vdW-DF3-opt1 predicts that zinc-blende ZnS (F-43m) (+1.6% biaxial strain in the (110) plane, other dimensions held) has a strain energy of 5.375 meV/atom and a ⟨σ_∥⟩ (tension positive) of 2.721 GPa.
PET-OMAD-S (machine-learned potential) predicts that MgGeN2 (R-3m) (+3% biaxial strain in the (10-10) plane) has a strain energy of 22.16 meV/atom and a ⟨σ_∥⟩ (tension positive) of 11.90 GPa.